Calculated properties

PBEsol predicts that the Cᵢ defect in hexagonal Ru (P6₃/mmc) (remark: not checked against measurements) has a formation energy relative to the most stable C site of 0.00 eV.
HSE06-D3(BJ)//r2SCAN+rVV10 with a CCSD(T) cluster correction predicts that the reaction SiH3CH3(g) + H* → SiH2CH3* + H2(g) (exchange with a surface group; the two bonds swap partners) at a surface Si atom on H:Si(001)-2×1 (A_cell = 2.36 nm²) (remark: not checked against measurements) has an energy change on reactant adsorption (adsorbed minus separated) of -0.31 eV, a reaction energy after byproduct desorption, relative to the separated reactants of -0.20 eV, a reaction energy ΔEr before product desorption, referenced to the separated reactants of -0.26 eV and a desorption energy of the gas-phase product of 0.05 eV.
PBEsol on r2SCAN geometries gives Ru on W's site in WN (Pm-3m) (rich limits set by the pure elements or spontaneous vacancies, ignoring other compounds) (remark: not checked against measurements) a heat of solution of bulk ruthenium at the W-rich limit of 1.45 eV and a heat of solution of bulk ruthenium at the N-rich limit of 0.36 eV.
PBEsol on r2SCAN geometries predicts that the double Shockley stacking fault (6,2) on (0001) in SiC (P63mc) (4H polytype, Zhdanov numbers counted towards the Si face, under 2% compressive biaxial strain in the plane) has a −eΔφ across the fault, going toward the cation face (φ = electrostatic potential) of -0.208 eV.
RPBE//rev-vdW-DF2 gives the reaction MoO2Br2* + Si* → MoO2Br* + SiBr* on Si-terminated tetragonal MoSi2(112) precovered with 12.1 O per nm² (1.24 nm² cell) (remark: the surface itself rearranges; the layer rearranges into a higher form than its reference, and a lower one may exist; it may split as it lands; the layer has a lower arrangement that the search missed; the barrier may be too high, as the path starts above the reactants' lowest state; the saddle has no imaginary mode on a rigid slab; may include a further rebuilding of the surface) an activation energy relative to the separately adsorbed reactants of 4.05 eV.
transition-state theory on rev-vdW-DF2//r2SCAN+rVV10 (no better than guessing on published processes) gives the initial uptake of bis(acetylacetonato)dioxomolybdenum after the inhibitor bis(dimethylamino)dimethylsilane (100 Pa; a layer with a one-molecule gap in each cell wherever it stays) on bare Mo(110) versus amorphous Si3N4 with 4.3 NH2 and 4.3 NH per nm² (precursor at 10 Pa) (remark: this method missed its lab check on sticking probabilities; first steps on ideal surfaces, not a film's selectivity; one patch of a glass that a learned potential made; the slab has a lower form; this approach missed its lab check on selectivity; uptake on Mo(110) may be too high; uptake on Si3N4 may be too low) a log10 of the Mo(110)/Si₃N₄ uptake rate ratio at 150 °C of 3.0, a log10 of the Mo(110)/Si₃N₄ uptake rate ratio at 250 °C of 3.8 and a log10 of the Mo(110)/Si₃N₄ uptake rate ratio at 350 °C of 4.2.
ωB97M-V/SMD//B3LYP-D4 gives Si-O bond breaking by HF₂⁻(aq) in SiO₂ modeled as a SiF₃-OSi(OH)₃ cluster (plus 3 explicit H2O, etchant conc. 1 M, proceeding associatively) (remark: this method missed its lab check) a relative electronic energy of intermediate 3 (adduct, separated reactants as zero) of -131.2 kJ mol⁻¹, a relative electronic energy of TS4 (Si–O bond breaking, separated reactants set to zero) of -107.8 kJ mol⁻¹ and an electronic energy ΔE of the product complex referenced to the free reactants of -141.1 kJ mol⁻¹.
r2SCAN + T-matrix and Boltzmann transport predicts that the P(Ga) defect in monoclinic Ga₂O₃ (tetrahedrally coordinated Ga site, q = +2, without scattering by free carriers, orientation-averaged) (remark: this method missed its lab check on dopants that give free carriers; the defect's scattering is probably a little low) has a κph (T = 300 K, n_def = 1 × 10¹⁷ cm⁻³) of 18.7 W/mK, a κL at 300 K with 1 × 10¹⁸ defects/cm³ of 18.7 W/mK, a lattice thermal conductivity at 300 K for a defect concentration of 1 × 10¹⁹ cm⁻³ of 18.3 W/mK, a lattice thermal conductivity (LTC) with 1 × 10^20 defects/cm^3 at T = 300 K of 15.6 W/mK and a lattice thermal conductivity at 300 K for a defect concentration of 1 × 10²¹ cm⁻³ of 9.15 W/mK.
transition-state theory on r2SCAN+rVV10 gives the reaction Ru(chd)(CO)3 → RuC9H8O3(NH2)* (in which the surface's Si-N bond parts, with what it took from the surface in brackets; Ru(chd)(CO)3 = tricarbonyl(1,3-cyclohexadiene)ruthenium) at a full inhibitor layer of butanal (bound by butanal → C4H8O*; 0.9 per nm²) on a-Si₃N₄ with 4.3 NH₂/nm² and 4.3 NH/nm² (in-plane cell area 1.16 nm², pressure of the gas 10 Pa) (remark: not checked against measurements; its edge-sharing tetrahedra may be unusually reactive; one patch of a glass that a learned potential made; the product can fall back, so it assumes a further step that takes 1 s; the slab has a lower form; with estimated vibrations) a log10 of net reaction events per site per second at 150 °C, disregarding competing reactions of -17.3, a log10 of net reaction events per site per second at 250 °C, disregarding competing reactions of -17.1 and a log10 of net reaction events per site per second at 350 °C, disregarding competing reactions of -16.9.
PBEsol predicts that Ca3Pd (Pnma) (r2SCAN structure, axes c < a < b) has a Sharvin conductance per unit area through the (001) plane of 0.289 ×10¹⁵ S/m², a Sharvin conductance per unit area through the (100) plane of 0.260 ×10¹⁵ S/m², a Sharvin conductance per unit area through the (010) plane of 0.210 ×10¹⁵ S/m², a Sharvin conductance per unit area through the (110) plane of 0.251 ×10¹⁵ S/m², a Sharvin conductance per unit area through the (101) plane of 0.266 ×10¹⁵ S/m² and a Sharvin conductance per unit area through the (011) plane of 0.268 ×10¹⁵ S/m².
LAK on r2SCAN geometries predicts that an O atom (bonded to 1 In and 3 Zn; 3.39 Å from the defect) at an O vacancy holding one H (charge -1; as H on metal; the missing O was bonded to 4 Zn; nearest metals Zn at 1.3 Å, Zn at 1.7 Å, Zn at 1.7 Å, Zn at 2.8 Å and In at 3.3 Å) in amorphous In-Zn oxide (In:Zn = 1:3) (remark: such values missed their lab check; a learned potential made the glass; it may ionize in a larger cell; metals trap two of the electrons, and in HSE06 such forms are almost never as stable as charge +1; includes a lasting rearrangement of the glass) has an oxygen-17 quadrupolar coupling C_Q of 1.31 MHz.
HSE06 predicts that the Coᵢ defect in t-ZrO₂ (remark: a lower state may be missing; this method missed its lab check on levels) has a ZPL for capture of a valence-band hole (initial charge state +1) of 3.35 eV, a reorganisation energy λ for hole capture by a centre of charge +1 of 0.94 eV, a ⟨ħω⟩ (h⁺ capture, initial q = +1) of 61 meV, a lower limit of the Huang-Rhys parameter for hole capture at q = +1 of 15.4, a classical barrier for nonradiative hole capture in charge state +1 of 1.53 eV and a PL peak position for radiative hole capture by the +1 charge state of 2.40 eV.
r2SCAN gives an O atom (bonded to 1 In, 1 Ga and 2 Zn; 3.05 Å from the defect) at interstitial H (charge -1; as H on metal; nearest metals Zn at 1.6 Å, In at 1.9 Å, Zn at 2.6 Å, Ga at 3.0 Å and In at 3.3 Å) in InGaZnO₄ (amorphous) (remark: such values missed their lab check; a learned potential made the glass; usually not the lowest form at this charge) an oxygen-17 quadrupolar coupling C_Q of -1.25 MHz and an electric field gradient asymmetry parameter of 0.68.
HSE06-D3(BJ)//r2SCAN+rVV10 predicts that the etch reaction ScF3(s) + 3 HBr(g) → ScBr3(g) + 3 HF(g) of bulk crystalline ScF₃ (Pm-3m) (remark: only r2SCAN+rVV10 has a lab check's verdict) has an overall reaction energy per removed atom of 3.79 eV.
harmonic transition-state theory on optB88-vdW//rev-vdW-DF2 predicts that splitting of chemisorbed CCN into adsorbed C2 and a nitrogen adatom on Si-terminated NbSi₂(101̄2) (remark: the same calculation in rev-vdW-DF2 missed its lab check on barriers; the surface itself rearranges) has a log10 of the forward rate constant in s⁻¹ at 200 °C of 1.7, a log10 of the forward rate constant in s⁻¹ at 300 °C of 3.8, a log10 of the forward rate constant in s⁻¹ at 400 °C of 5.2 and a log10 kb (s⁻¹ per site, unit coverages) at 300 °C of 1.7.
binary-encounter-Bethe (BEB) theory on Hartree-Fock orbitals with an ωB97M-V threshold predicts that gaseous WH2Cl4 (name: tetrachlorodihydridotungsten) (remark: not checked against measurements; Hartree-Fock's electronic state may differ from DFT's) has a total electron impact ionisation cross-section at 100 eV of 16.2 Å², a total electron impact ionisation cross-section at 200 eV of 12.7 Å², a total electron impact ionisation cross-section at 500 eV of 7.36 Å² and a total electron impact ionisation cross-section at 1000 eV of 4.44 Å².
PBEsol (partly with r2SCAN force constants) + T-matrix and Boltzmann transport gives Co on Ga's site in wurtzite GaN (P63mc) (charge -1, 3 unpaired electrons, no free-carrier scattering, 1e20 defects/cm³) (remark: the same calculation in r2SCAN missed its lab check on dopants that give free carriers; the defect's scattering is probably a little low; leaves out scattering by the defect's spin or reorientation) an average phonon-defect scattering rate at 1 THz of 0.030 ns⁻¹, an average phonon-defect scattering rate at 1.5 THz of 0.15 ns⁻¹, an average phonon-defect scattering rate at 2 THz of 0.48 ns⁻¹, an average phonon-defect scattering rate at 3 THz of 2.7 ns⁻¹, an average phonon-defect scattering rate at 4 THz of 15 ns⁻¹ and an average phonon-defect scattering rate at 6 THz of 29 ns⁻¹.
PBEsol on r2SCAN+rVV10 geometries predicts that a freestanding (111)-oriented film of cubic HfO₂ (P4̄3m, 5 cation layers thick) (44 Å² surface cell, 2 O swapped for NH on each of the top and bottom faces) (remark: not checked against measurements) has a bulk energy difference ΔE, parent phase minus monoclinic (P21/c) phase of 155.8 meV per cation.
r2SCAN predicts that polar o-ZrO₂ with 18.8% of the cations replaced by Al and 4.69% of the O sites left vacant as compensation (σ = 0, Zr₂₆Al₆O₆₁ SQS (one configuration), monodomain, direction 1 = longest axis, direction 3 = +P defined from the fluorite structure) (remark: not checked against measurements; the polar phase is strongly distorted) has an elastic stiffness constant C11 of 256 GPa, an elastic stiffness constant C22 of 340 GPa, an elastic stiffness constant C33 of 360 GPa, an elastic stiffness constant C23 of 132 GPa, an elastic stiffness constant C13 of 86 GPa and an elastic stiffness constant C12 of 129 GPa.
r2SCAN gives the (C(O)–As(Si)) defect complex in α-quartz SiO₂ (P3₂21) (in the q = -1 charge state) (remark: such values missed their lab check) an O 1s XPS binding energy shift from the pristine host (initial-state approximation, one atom 3.6 Å away from the defect center) of -0.88 eV, an initial-state O 1s ΔBE referenced to the defect-free host (1 atom, distance to defect center 3.7 Å, algebraic minimum over 2 nonequivalent sites at that distance) of -0.86 eV, an O 1s BE shift vs. defect-free bulk in the initial-state approximation (single atom 3.7 Å from the defect centre, higher-valued of 2 environments at this distance) of -0.75 eV and an O 1s XPS binding energy shift from the pristine host (initial-state approximation, one atom 3.9 Å away from the defect center) of -0.85 eV.
LAK ΔSCF on r2SCAN geometries predicts that an O atom (neighbours Ga at 1.82 Å (which has 4 O), Zn at 1.98 Å (4 O), Zn at 2.04 Å (4 O), Zn at 2.13 Å (5 O)) in amorphous multicomponent oxide with In, Ga and Zn cations in a mole ratio of 1:1:4 (quenched, defect-free, sample ID 3) (remark: not checked against measurements; a learned potential made the glass) has an O 1s core-level shift (CLS) from the mean O binding energy in the pristine film of 0.18 eV.
LDA gives polar orthorhombic (Pca21) ZrO₂ with 12.5% Ce on the cation sites, the dopants filling adjacent cation planes in turn, normal to the b axis (variable-cell relaxation to zero stress, Zr₂₈Ce₄O₆₄ supercell) (remark: not checked against measurements) an isotropic aggregate bulk modulus, (KV + KR)/2 of 227 GPa and a Hill average of the shear modulus, μH of 99 GPa.
optB88-vdW//rev-vdW-DF2 gives the reaction Ti(CH3CH(CH3)O)(CH3C(CH3)O)* → Ti(CH3CH(CH3)O)* + CH3C(CH3)O* on Si/Ti-terminated C54-TiSi2(131) (axes a < b < c) (remark: the same calculation in rev-vdW-DF2 missed its lab check; the saddle has no imaginary mode on a rigid slab; the barrier may be too low, as DFT didn't follow the whole path) an activation energy (Ea) relative to the adsorbed reactant state of 1.87 eV.
r2SCAN predicts that Al at an Ta site in a-Ta₄N (mean value over the sites sampled) (remark: not checked against measurements; a learned potential made the glass) has a site-substitution energy against elemental bulk Al and Ta of 0.12 eV.